Ta2BiY2LaO12 [P2/c] | r2SCAN meta-GGA | bulk modulus B: 132 GPa
Al3IrNi2Y3 [P-62m] | r2SCAN meta-GGA | bulk modulus B: 104 GPa
GaSc3O [Pm-3m] | r2SCAN meta-GGA | bulk modulus B: 113 GPa
Rh2Fe5Mn [Pn-3m] | r2SCAN meta-GGA | bulk modulus B: 156 GPa
AlCuTi2Hf5 [Cmmm] | r2SCAN meta-GGA | bulk modulus B: 111 GPa
CuNaSi3S7 [P3_1] | r2SCAN meta-GGA | bulk modulus B: 39 GPa
FeHfSb [F-43m] | r2SCAN meta-GGA | bulk modulus B: 127 GPa
CoTa8Si3 [P422] | r2SCAN meta-GGA | bulk modulus B: 226 GPa